When tetragonal TiPb₄Ba₂O₈ (space group I4/mmm) is calculated with DFT-r2SCAN, the hole eff. mass (directional harmonic avg.) is 0.351 m_e and the median optical transition energy is 4.529 eV.

When PbSnS2 (space group Amm2) (-0.5% biaxial strain in the (001) plane) is calculated with DFT-HSE06 (remark: doubtful), the hole eff. mass (directional harmonic avg.) is 0.209 m_e.

When monoclinic Al₂Se₅ (space group C2/m) (under an applied pressure of 3 GPa) is calculated with r²SCAN+rVV10, the hole eff. mass (directional harmonic avg.) is 0.775 m_e.

We ran DFT-PBEsol on rhombohedral SrBaPCl (space group R3m) (remark: doubtful) and found that its hole eff. mass (directional harmonic avg.) is 0.838 m_e.

When CuScTe2 (space group P-4m2) is calculated with rev-vdW-DF2, the hole eff. mass (directional harmonic avg.) is 0.555 m_e, the shear modulus (VRH average) is 12.18 GPa, the Young's modulus (Voigt–Reuss–Hill average) is 30.23 GPa and the Voigt-Reuss-Hill Poisson ratio ν_VRH is 0.241.

When trigonal ordered Mg₀.₅Hg₀.₅S (space group P3m1) is calculated with DFT-PBEsol, the hole eff. mass (directional harmonic avg.) is 0.300 m_e.

We ran DFT-PBEsol on Pb3MgS4 (space group P4/mmm) (remark: doubtful: the gap is so narrow that the bands may be inverted) and found that its hole eff. mass (directional harmonic avg.) is 0.101 m_e.

We ran DFT-PBEsol on trigonal ordered AgCl₀.₅I₀.₅ (space group P3m1) and found that its hole eff. mass (directional harmonic avg.) is 0.471 m_e, its shear modulus (VRH average) is 4.37 GPa, its Young's modulus (Voigt–Reuss–Hill average) is 12.56 GPa, its elastic constant C11 is 41.80 GPa and its elastic constant C12 is 31.90 GPa.